DFT results

hybrid DFT (HSE06) gives a Pt-for-Ga substitution (PtGa) in chalcopyrite AgGaS2 (on 1 of 8 sublattice sites) (remark: doubtful: the run may have ended in a false, metastable or unconverged electronic or spin state) a calculated width of the largest electronic gap close to E_F of 0.772 eV, a calculated electronic gap between occupied and empty levels of 0.000 eV, a M_tot per cell of 1 Bohr magnetons and a largest on-site spin moment of 0.449 Bohr magnetons. Measurements on undoped AgGaS2 (I-42d) find a band gap of 2.62 eV (298 K).
HSE06+D3 gives Bi2Sb2SeTe5 (space group P2/m, no. 10) a strong-absorption edge at α = 10 × 10⁴ cm⁻¹ of 1.331 eV, a R(589 nm) of 59.01 %, an index of refraction n for 589 nm light of 5.804, an index of refraction n for 193 nm light of 0.962 and an extinction coefficient at 193 nm of 1.383.